Calculated properties

When tetragonal LaLuAl₂O₆ in I-42m (biaxial ε∥ = -1.5%, (001) plane) is calculated with DFT-PBE, the atomic volume is 10 Å³/atom.

We ran DFT-PBEsol on HfZrVS6 in P3m1 (remark: doubtful: it includes the strain energy of another functional's geometry) and found that its enthalpy of formation is -1.4 eV atom⁻¹.

We ran DFT-PBEsol on a 2D form of In₃GaSe₄ and found that its electron affinity χ is 4.3 eV.

We ran DFT (LDA) on Ba3NAs in Pm-3m (+1% uniaxial strain along [111]) and found that its atomic volume is 30 Å³/atom.

When rhombohedral Zr₅C₃Si₂ in R-3m is calculated with DFT-r2SCAN (remark: doubtful: the average over energy may be far from the value at the Fermi level itself, and can even change the other way), the density of electronic states g(E) within roughly 0.2 eV on either side of the Fermi level is 0.306 states/eV per atom.

We ran DFT-PBEsol on tetragonal Sr₂CuCoO₆ in P4/mmm (uniaxial strain ∥ [100]: +1%) and found that its density of electronic states g(E) within roughly 0.2 eV on either side of the Fermi level is 0.643 states/eV per atom, its spin polarization near the Fermi level is -62.24 %, its maximum site-projected spin moment is 1.856 Bohr magnetons, its strain energy per atom is 0.398 meV atom⁻¹ and its axial stress under uniaxial loading (tensile positive) is 1.450 GPa.

When Ba4TiSn3O12 in Im-3m is calculated with SevenNet-0 (machine-learned potential), the atomic volume is 14 Å³/atom.

When monoclinic Al₈P₃As₅ in P2 is calculated with LAK (remark: doubtful: it includes the strain energy of another functional's geometry), the enthalpy of formation is -0.6 eV atom⁻¹.

We ran PW91+SOC on tetragonal FeRu in P4/mmm (uniaxial strain ∥ [100]: +1%) (remark: doubtful) and found that its density of electronic states g(E) within roughly 0.2 eV on either side of the Fermi level is 1.336 states/eV per atom and its average band velocity magnitude at EF is 4.441 10⁵ m/s.

We ran DFT-r2SCAN on Sr2ZrRuO6 in I4/m (+3% biaxial strain in the (001) plane) and found that its ε⊥ (normal to the (001) plane) is -1.798 %.

We ran revPBE on tetragonal BaZrAu₄Al₄ in P4mm (under 8 GPa) and found that its computed band-gap energy is 0.0 eV.

We ran PBE+D3(BJ) on orthorhombic Ta₃NbS₈ in Pmm2 (biaxial ε∥ = +1%, (010) plane) and found that its unit-cell parameter a is 3.331 Å, its unit cell dimension b is 11.61 Å, its c lattice constant is 5.779 Å, its theoretical density is 6.628 g/cm3, its avg. NN distance rNN is 2.470 Å and its shortest bond length from Ta to its first coordination sphere is 2.459 Å.

We ran DFT-PBE on orthorhombic Ga₂AlSb₃ in Imm2 and found that its average electron effective mass is 0.03 m_0.

When hexagonal SiGe in P6₃/mmc is calculated with DFT (LDA), the density of electronic states g(E) within roughly 0.2 eV on either side of the Fermi level is 0.356 states/eV per atom, the G_Hill is 32.35 GPa, the VRH Young's modulus is 86.09 GPa and the relative energy E_rel (reference: Imm2 structure) is 333.0 meV atom⁻¹.

We ran PET-MAD-S 1.6 (machine-learned potential) on fluorite-type PtSn₂ and found that its enthalpy of formation is -0.4 eV atom⁻¹.

We ran DFT-PBEsol on tetragonal Ba₄Zr₃SnO₁₂ in P4/mmm and found that its computed smallest valence-to-conduction band gap at the same k-point is 3.066 eV.